First-principles data

r2SCAN gives the (001) surface of La5RuTe4 [I4/m] (12.8 Å film) a surface energy of 0.45 J/m2.